HSE06 run on zinc blende gallium phosphide (F-43m), substitutional Ta impurity at the Ga site, charge 0, spin 1, about Td symmetry, nucleus: P with 3 Ga at 2.37 Å and 1 Ta at 2.42 Å, 2.42 Å from the atom with the most spin, mean of 4 alike (remark: the isotropic part lacks core polarization) finished: isotropic component of the phosphorus-31 hyperfine tensor = -54.1 MHz, ³¹P dipolar HFC A_dip (A∥ = A_iso + 2A_dip) = -1.73 MHz